Computed values

r2SCAN on HSE06 geometries predicts that Al(Hf)–Li(i) in m-hafnia (charge +1, spin 1/2, about C1 symmetry, nucleus: Li with 5 O at 1.88 to 2.08 Å, 1 Al at 2.41 Å and 2 Hf at 2.76 to 2.84 Å, part of the defect, 1.92 Å from the atom with the most spin) has an a_iso(⁷Li) of -2.63 MHz, an axial component b of the ⁷Li hyperfine tensor (A∥ = A_iso + 2b) of 1.87 MHz, a ⁷Li quadrupole coupling constant (QCC) of 0.16 MHz and a spin density integrated over the atom's Voronoi cell of -0.004 electrons.
PBEsol on HSE06 geometries gives V(Si)–Li(i) in c-silicon (charge +1, spin 1, about C3v symmetry, nucleus: Li with 3 Si at 2.48 to 2.49 Å, part of the defect, 2.48 Å from the atom with the most spin) an a_iso(⁷Li) of 6.48 MHz, an axial component b of the ⁷Li hyperfine tensor (A∥ = A_iso + 2b) of -1.70 MHz, a ⁷Li quadrupole coupling constant (QCC) of -0.14 MHz and a spin density integrated over the atom's Voronoi cell of 0.222 electrons.
DD-PBE0 on HSE06 geometries gives Li(Ga)–F(i) in wurtzite gallium(III) nitride (charge -2, spin 1/2, about Cs symmetry, nucleus: Li with 1 F at 1.76 Å and 3 N at 2.01 to 2.06 Å, part of the defect, 2.87 Å from the atom with the most spin) an a_iso(⁷Li) of -0.85 MHz, an axial component b of the ⁷Li hyperfine tensor (A∥ = A_iso + 2b) of 1.30 MHz, a ⁷Li quadrupole coupling constant (QCC) of -0.29 MHz and a spin density integrated over the atom's Voronoi cell of 0.001 electrons.
DD-PBE0 on HSE06 geometries predicts that a Li(C) center in carbon (Fd-3m) (charge -2, spin 1/2, about C3v symmetry, nucleus: Li with 7 C at 1.70 to 2.40 Å, part of the defect, 1.86 Å from the atom with the most spin) has an a_iso(⁷Li) of 19.7 MHz, an axial component b of the ⁷Li hyperfine tensor (A∥ = A_iso + 2b) of 5.95 MHz, a ⁷Li quadrupole coupling constant (QCC) of -0.61 MHz and a spin density integrated over the atom's Voronoi cell of 0.084 electrons.
HSE06 gives Li(Mg)–N(O) in magnesia (Fm-3m) (charge +3, spin 1/2, about Cs symmetry, nucleus: Li with 3 O at 1.84 to 1.85 Å, 1 N at 1.86 Å and 3 Mg at 2.45 Å, part of the defect, 1.86 Å from the atom with the most spin) an a_iso(⁷Li) of 27.0 MHz, an axial component b of the ⁷Li hyperfine tensor (A∥ = A_iso + 2b) of 5.08 MHz, a ⁷Li quadrupole coupling constant (QCC) of -0.36 MHz, an asymmetry parameter of the electric-field-gradient (EFG) tensor of 0.03, a spin density integrated over the atom's Voronoi cell of 0.032 electrons and a s-orbital spin population in the atom's PAW sphere of 0.003 electrons.
PBEsol on HSE06 geometries gives N(O)–Li(i) in alpha-quartz silicon dioxide (charge +1, spin 1/2, about C1 symmetry, nucleus: Li with 3 O at 1.94 to 1.98 Å, 1 N at 2.00 Å and 2 Si at 2.58 Å, part of the defect, 2.0 Å from the atom with the most spin) an a_iso(⁷Li) of -2.88 MHz, an axial component b of the ⁷Li hyperfine tensor (A∥ = A_iso + 2b) of 2.39 MHz, a ⁷Li quadrupole coupling constant (QCC) of -0.09 MHz and a spin density integrated over the atom's Voronoi cell of 0.003 electrons.
PBEsol on HSE06 geometries predicts that Li(Zn)–Li(Zn) in IGZO (P2/m) (Ga and Zn ordered in rows, charge -1, spin 1/2, about Cs symmetry, nucleus: Li with 4 O at 1.95 to 2.01 Å, part of the defect, 2.01 Å from the atom with the most spin, mean of 2 alike) has an a_iso(⁷Li) of -2.53 MHz, an axial component b of the ⁷Li hyperfine tensor (A∥ = A_iso + 2b) of 2.01 MHz, a ⁷Li quadrupole coupling constant (QCC) of -0.06 MHz and a spin density integrated over the atom's Voronoi cell of -0.004 electrons.